Task: estimate the r2SCAN+U result for O7 Sc2 V2 (Fd3̄m).
Answer: shear modulus G 102 GPa and Young's modulus E 265 GPa